Formula & Space group & System & Functional & Sc–O distance to the 6 nearest O neighbors [Å] & Stretching force constant between scandium and each of its 6 nearest oxygen atoms [eV/Å²] \\
\hline
cubic MgO & Fm-3m & Sc replacing Mg, charge +1 & r²SCAN & 2.10 & 4.1 \\